Calculated properties

## GeSb2Te4, sheet
PBE results
remark: doubtful
electron affinity: 4.57 eV

## BaPbZr2O6 (Amm2)
r2SCAN results
remark: doubtful: it includes the strain energy of another functional's geometry
formation energy: -3.15 eV per atom

## M'-type yttrium tantalate
LDA results
remark: doubtful: it includes the strain energy of another functional's geometry
energy relative to the C2/m structure: -111.0 meV/atom

## Ni4Ag3In3 (P2/m), +0.75% biaxial strain in the (100) plane
PBE results
longest distance from Ni to its first shell of neighbours: 2.957 Å
strain normal to the (100) plane: -0.530 %

## Al3InCd2O8 (Cm, No. 8)
MACE-MPA-0 (machine-learned potential) results
lowest optical phonon at the zone centre (negative if imaginary): 74.08 cm⁻¹

## rhombohedral Sb (R-3m), at 4.5 GPa
PBEsol results
mean Fermi velocity: 6.982 10⁵ m/s
melting point: 714.8 K
observed: Sb (R-3m) at ambient pressure: melting point = 630 °C (rounded to nearest 10 C)

## NaSb2NbO6 (P4mm, No. 99), at 2 GPa
PBE+D3(BJ) results
electron effective mass: 0.57 electron masses

## Co3Pt2Fe2 (I4/mmm, No. 139)
PBE results
lattice constant a: 2.659 Å
lattice constant c: 25.22 Å
density: 12.64 g/cm³
mean distance to the nearest neighbour: 2.558 Å
shortest distance from Fe to its first shell of neighbours: 2.609 Å
longest distance from Fe to its first shell of neighbours: 2.681 Å